DFT results

compound, symmetry, system, theory, result
Ta7V6, R-3m, "(10-11) surface, 8.6 Å film", r2SCAN meta-GGA, surface energy 2.82 J/m2
Pt₂Pd₇, "P6̄2m, no. 189", -, r2SCAN meta-GGA, density of states within about 0.4 eV of the Fermi level 1.681 states/eV per atom